First-principles data

Formula & Case & Method & Remark & Energy required to remove 2 H as free atoms, with the charge staying at -1 [eV] \\
\hline
regular C-C bond with added 2 H near the interface of SiO2 on the polar faces of 4H-SiC (model 4) & 1.1 Å into the 4H-SiC from interface 1, the Si face, (0001), of 4H-SiC against SiO2 & r2SCAN meta-GGA & one site in one model; not checked against measurements & 4.57 \\